[RPBE] Σ3 (111) symmetric tilt grain boundary about the [1-10] axis in CsCl-type RuAl, with Mo substituting for Al, solute coverage of 1.62 nm⁻² (remark: not checked against measurements; the solute's site lies off the boundary plane): E_seg at the most stable site vs. the same site type in bulk RuAl (negative if bound) = 0.44 eV